GeSi5 (I-4m2), -2.25% biaxial (001) strain at constant perpendicular cell length
functional: DFT-PBE
remark: without LO-TO splitting
highest zone-center phonon: 511 cm⁻¹

Fe4C (Pm-3m)
functional: DFT (LDA)
density: 8.069 g/cm³
mean distance to the nearest neighbour: 1.974 Å
lattice constant a: 3.645 Å
mean distance from the C site to its 6 nearest neighbours: 1.823 Å